Simulation summary

an isolated pair of neutral B and Br atoms, lowest electronic state found, head-on collision, by centre-of-mass energy | scalar-relativistic PBE0 (remark: not checked against measurements) | apsis of the collision at 1 eV 1.377 angstrom | apsis of the collision at 3 eV 1.325 angstrom | apsis of the collision at 10 eV 1.205 angstrom | apsis of the collision at 30 eV 1.030 angstrom | apsis of the collision at 100 eV 0.780 angstrom | apsis of the collision at 300 eV 0.551 angstrom
P42/mnm phase of SnO₂ containing 1.7×10²¹ hydrogen atoms per cm³ in place of 3.12% of its oxygen atoms, periodically repeated neutral dopants, lattice constants fixed at the undoped r2SCAN values, no SOC | r²SCAN (remark: not checked against measurements) | band-unfolding weight on the Fermi surface 68 % | H-projected weight of the band at E_F 0.8 % | host band weight on the substitution site before doping (at the Fermi surface) 1.5 %
Cu₃Al (Pmmn, #59), 0.2 atomic percent excess copper, in the setting with a shorter than b | r2SCAN + dilute-defect thermodynamics (remark: this method missed its lab check on diffusion in compounds) | effective Arrhenius activation energy at 300 °C for vacancy-mechanism diffusion along [010] via V_Al, vacancy formation included 2.21 eV | effective Arrhenius activation energy at 300 °C for vacancy-mechanism diffusion along [010] via V_Cu, vacancy formation included 1.98 eV | Arrhenius activation energy of D_b for the Cu antisite-vacancy pair at 300 °C, including defect formation and migration 2.02 eV | sum of effective formation and migration energies for Cu interstitial diffusion along b at 300 °C 3.22 eV
Mo atom occupying an Ta site in amorphous Cu₅₀Ta₅₀, mean across local environments, one per site | r²SCAN (remark: not checked against measurements; a learned potential made the glass; only 2 sites gave a value) | E_sub (vs. bulk Mo and bulk Ta) 0.08 eV
reaction InHFCl(g) + e⁻ → InFCl⁺(g) + H(g) + 2e⁻ | B2GP-PLYP-D3(BJ)//ωB97X-D3(BJ) (remark: not checked against measurements) | 0 K thermochemical threshold energy 11.32 eV
amorphous Y₂Si₂O₇ network, reaction Si-O + H2O → Si-OH + H-O of one molecule with one Si-O bond, at a 1.64 Å scissile bond chosen as representative, where the attacked silicon has 4 O ligands and the leaving oxygen binds 1 Si and 2 Y at 97° and 124° to the bond | r2SCAN+rVV10 (remark: barely checked against measurements; a learned potential made the glass; other bonds change too; probably about 0.2 eV too low, to judge by coupled cluster on molecules; the search is unsure in glasses with a metal; the highest of 2 saddles; a higher saddle may lie on the way) | E(TS) − E(free molecule) − E(empty glass) 1.50 eV
Si₃N₄/Si(001) interface with a nearby nitrogen vacancy, 0.1 Å into the Si from interface 1, total charge +1, reaction: among the atoms of the N vacancy + H2, a step that breaks H-H and forms Si-H and Si-H | HISS + transition-state theory with a kT/h prefactor (remark: one path at one site in one model; a more direct path may be much lower; not checked against measurements) | log10(k_f/s⁻¹) with zero-point energy correction at 125 °C 8.7 | log10(k_f/s⁻¹) with zero-point energy correction at 400 °C 10.6 | log10 k_−1 (k_−1 in s⁻¹, reverse step, ZPE-corrected) at 125 °C -18.3 | log10 k_−1 (k_−1 in s⁻¹, reverse step, ZPE-corrected) at 400 °C -5.3
cubic BAs (F4̄3m, #216), Co substitutional on B, q = -1, 3 unpaired spins | r²SCAN | separation between the cobalt atom and each of its 4 nearest arsenic atoms 2.22 angstrom | Co–As bond-stretching force constant (4 nearest As neighbours) 11.5 eV/Å²
clean RuAl(110) surface, surface Al atom (bonded to 6 Ru and 3 Al, and to Cl of the adsorbate; level with the adsorbate-free surface's top heavy atom) beside reacted SiMe3Cl (split into C2H6Si (on Ru), CH3 (on Ru) and Cl (on Al and Ru)), surface concentration Γ = 1.00 nm⁻² | RPBE ΔSCF on r2SCAN+rVV10 geometries (remark: its lab check passed, but had no case like this; other products may be lower) | E_B(Al 2p3/2) − E_B(substrate Al 2p3/2) 0.60 eV
substitutional defect Hf_Se in an unsupported 1T-HfSe₂ sheet one monolayer thick | r2SCAN+rVV10 (remark: the same atoms are lower as another defect; such values missed their lab check) | (0/+) CTL above the VBM 0.65 eV | (0/+) CTL below the CBM 0.30 eV | position of the +1/0 defect transition level relative to E_vac -5.24 eV | (-/0) CTL above the VBM 1.06 eV | (-/0) CTL below the CBM -0.10 eV | position of the 0/-1 defect transition level relative to E_vac -4.84 eV
rutile SnO₂, Sn vacancy, charge -1, spin 1/2, about C1 symmetry, nucleus: O with 3 Sn at 2.05 to 2.09 Å, 2.57 Å from the atom with the most spin | HSE (remark: the state is in doubt) | smallest-magnitude principal value of the ¹⁷O hyperfine tensor -4.42 MHz | oxygen-17 hyperfine interaction tensor eigenvalue with the middle absolute value -4.96 MHz | largest-magnitude principal value of the ¹⁷O hyperfine tensor -22.8 MHz | A_iso^core(¹⁷O) 4.59 MHz
gas-phase dissociative electron attachment e⁻ + W(tBu)Cl5 → WCl5 + tBu⁻ | PBE0-D3(BJ)//ωB97X-D3(BJ) (remark: not checked against measurements) | 0 K thermochemical threshold energy 0.75 eV
gaseous CrH, name: chromium monohydride | ωB97M-V//ωB97X-D3(BJ) (remark: not checked against measurements) | vertical ionization energy 7.55 eV | adiabatic ionization potential 7.52 eV
perovskite-type SrTiO₃/CaZrO₃ superlattice with (111) interfaces, 1 and 1 cation planes in turn, stress-free, space group Pc, pseudocubic axes a ≤ b ≤ c | PBEsol on r2SCAN+rVV10 geometries (remark: not checked against measurements) | a-axis Born effective charge averaged over the Zr atoms 6.36 e | mean Born charge of zirconium in the b direction 6.35 e | site-averaged BEC of Zr along c 6.35 e | a-axis Born effective charge averaged over the Ti atoms 6.48 e | mean Born charge of titanium in the b direction 6.45 e | site-averaged BEC of Ti along c 6.45 e
a 6-atom Au cluster on monolayer 1T-HfS2, lowest flat-lying form | r2SCAN+rVV10 (remark: the flat form isn't level) | smallest Au-Au separation within the cluster 2.63 angstrom | closest contact with a surface S atom 2.45 angstrom | net Bader charge of the cluster 0.11 e | cluster net spin magnetic moment from Hirshfeld analysis 0.0 Bohr magnetons | metal–support adhesion energy of the whole cluster, with the free cluster held in its adsorbed shape (positive if bound) 2.54 eV
clean (001) surface of C54-type TiSi₂, reaction Hf(NMe2)4 → Hf(NMe2)3* + NMe2* (Hf(NMe2)4 = tetrakis(dimethylamido)hafnium) at a full inhibitor layer of trimethoxy(propyl)silane (bound by Si(nPr)(OMe)3 → SiC5H13O2* + CH3O*; 1.3 per nm²), simulation cell cross-section 1.57 nm² | rev-vdW-DF2//r2SCAN+rVV10 (remark: not checked against measurements; from a constrained structure, not a true saddle; the slab has a lower form) | transition-state energy relative to the separated reactants 1.28 eV | activation barrier relative to the adsorbed state 1.96 eV | change in transition-state energy on inhibition, inhibited minus uninhibited, most favourable site on each surface 3.90 eV